Crystal & Symmetry & Case & Method & Average DOS within approximately ±0.2 eV of the Fermi level [states/eV per atom] \\
\hline
IrMoTaTi & - & (110) film, t ≈ 9 Å, outermost Ir atoms replaced with Co & DFT (PBEsol) & 0.776 \\
GaTi$_{4}$C$_{2}$S(11$\bar{2}$0) surface & P$\bar{6}$m2, no. 187 & t$_{film}$ = 4.7 Å & HSE06 hybrid DFT & 0.419 \\
B3NPAs & Cm & - & HSE06 hybrid DFT & 0.043 \\
GaZr$_{2}$N(11$\bar{2}$0) surface & R3m, no. 160 & t$_{film}$ = 9.7 Å & r2SCAN meta-GGA & 0.579 \\
Al$_{6}$Cu$_{2}$Ru(10$\bar{1}$0) surface & P$\bar{3}$m1, no. 164 & t$_{film}$ = 10.5 Å & optB88-vdW & 0.454 \\
In$_{2}$RuMg(110) surface & Cmcm, no. 63 & t$_{film}$ = 9.7 Å & HSE12s & 0.507 \\
CrP4 & - & (001) film, about 11 Å thick, with Sb for the outermost P & DFT-LDA & 0.509 \\
Zn$_{6}$CuZr$_{2}$ & P$\bar{3}$m1, no. 164 & - & HSE06 hybrid DFT & 0.435 \\